Simulation summary

DFT-r2SCAN run on Pt (Fm-3m), B trapped at a vacancy, B next to 5 Pt (remark: run without spin, though r2SCAN would give the crystal moments) finished: shortest B-Pt distance = 2.04 Å, distance of B from the nearest ideal Pt site (a vacated one) = 1.83 Å